Simulation summary

DFT-HSE06 gives W8Ge2GaSi13 in Imm2 (far pair) a density of states within about 0.4 eV of the Fermi level of 0.164 states/eV per atom. HSE06+D3(BJ) gives Hf2NbSnS8 in P2/m a density of states within about 0.4 eV of the Fermi level of 0.188 states/eV per atom. DFT-r2SCAN gives In$_{3}$Sc$_{10}$Sb$_{3}$ in P$\bar{6}$2m, #189 a density of states within about 0.4 eV of the Fermi level of 0.727 states/eV per atom. vdW-DF2 gives neutral antisite Pt on the Al sublattice (next to 6 Al and 6 Cu) in Al$_{3}$Cu$_{3}$Pt in R3m, #160 (28 atoms/cell) a density of states within about 0.4 eV of the Fermi level of 0.371 states/eV per atom. DFT (LDA) gives a neutral vacancy on the Sr sublattice (site 2 of 5) in CaSr$_{11}$ in P4/mmm, #123 (24 atoms/cell) a density of states within about 0.4 eV of the Fermi level of 1.516 states/eV per atom. optB86b-vdW gives NiPt$_{2}$Cr in P4/mmm, #123 a density of states within about 0.4 eV of the Fermi level of 1.210 states/eV per atom, a spin polarisation near the Fermi level of 63.84 % and a largest spin moment on one atom of 2.636 μB. DFT-PBEsol gives AuPt$_{5}$Mg$_{6}$ in P2/m, #10 a density of states within about 0.4 eV of the Fermi level of 0.238 states/eV per atom. DFT-r2SCAN gives a neutral vacancy on the Rh sublattice (5-fold site) in Rh$_{6}$MgSi$_{4}$ in P$\bar{6}$m2, #187 (33 atoms/cell) a density of states within about 0.4 eV of the Fermi level of 0.351 states/eV per atom. TM gives a Ga-for-Ge substitution in AgPdSrGe$_{2}$ in I$\bar{4}$m2, #119 (1 in every 10 substituted) a density of states within about 0.4 eV of the Fermi level of 0.468 states/eV per atom. DFT-HSE06 gives NiLaSb in P6$_{3}$/mmc, #194 a density of states within about 0.4 eV of the Fermi level of 0.349 states/eV per atom. SOGGA gives Ag7Al in Immm a density of states within about 0.4 eV of the Fermi level of 0.276 states/eV per atom. MN15-L gives a neutral Zn self-interstitial in ZnLaSi in P6$_{3}$/mmc, #194 (24 atoms/cell) a density of states within about 0.4 eV of the Fermi level of 0.443 states/eV per atom. DFT-PBEsol gives a Cr-for-Co substitution in HfCoF$_{6}$ in Fm$\bar{3}$m, #225 (1 in every 4 substituted) (remark: doubtful: the run may have ended in a false, metastable or unconverged electronic or spin state) a density of states within about 0.4 eV of the Fermi level of 0.457 states/eV per atom, a spin polarisation near the Fermi level of -68.25 %, a net spin moment of the cell of 11.97 μB and a largest spin moment on one atom of 2.918 μB. MVS predicts that Zn$_{4}$CuSc$_{5}$ in P4/mmm, #123 has a density of states within about 0.4 eV of the Fermi level of 0.699 states/eV per atom. r2SCAN+SOC predicts that MoTa$_{2}$Zr$_{2}$C$_{5}$ in C2/m, #12 has a density of states within about 0.4 eV of the Fermi level of 0.275 states/eV per atom. DFT-PBEsol gives Nb6Zr2VCr3 in Cmmm a density of states within about 0.4 eV of the Fermi level of 1.236 states/eV per atom, a shear modulus (Hill average) of 25.78 GPa, a Young's modulus (Hill average) of 73.53 GPa, a highest zone-centre vibration of the computed cell of 262.4 cm⁻¹, an energy of mixing from Nb2VCr and Nb2ZrCr in the P4/mmm structure of 37.30 meV/atom and a Poisson's ratio (Hill average) of 0.426.